First-principles data

Within r²SCAN, Ba₃SiS₄O in R3m, no. 160 (remark: doubtful) is found to have a directionally averaged hole effective mass (harmonic mean) of 2.400 m_0.
Zn₄Bi₂IBr in I-4, no. 82 was studied in HLE17, where its directionally averaged hole effective mass (harmonic mean) equals 1.725 m_0.
Within r²SCAN, MgCd4Se3S2 in C2 is found to have a directionally averaged hole effective mass (harmonic mean) of 0.400 m_0, a highest zone-center phonon frequency of the computed cell of 335.0 1/cm and a mixing enthalpy with respect to I-4 MgCd₄S₅ and I-4 MgCd₄Se₅ of 0.85 meV/atom.
Within vdW-DF, Cs₃La₃TeS₅ in Cm, no. 8 (remark: doubtful) is found to have a directionally averaged hole effective mass (harmonic mean) of 1.473 m_0.
MgBeSi₂As₄ in I-4, no. 82 was studied in GGA-PBEsol, where its directionally averaged hole effective mass (harmonic mean) equals 0.252 m_0, its Voigt–Reuss–Hill shear modulus equals 38.40 GPa, its Young's modulus (Voigt–Reuss–Hill average) equals 97.64 GPa, its single-crystal elastic constant C11 equals 106.8 GPa and its single-crystal elastic constant C12 equals 51.15 GPa.
Within LDA, NaZnP in P6₃/mmc, no. 194 is found to have a directionally averaged hole effective mass (harmonic mean) of 0.205 m_0.
Within r²SCAN, NaAuICl in R3m, no. 160 is found to have a directionally averaged hole effective mass (harmonic mean) of 1.173 m_0.
Within LDA (VWN), Tl₃FBr₂ in Immm, no. 71 is found to have a directionally averaged hole effective mass (harmonic mean) of 0.512 m_0.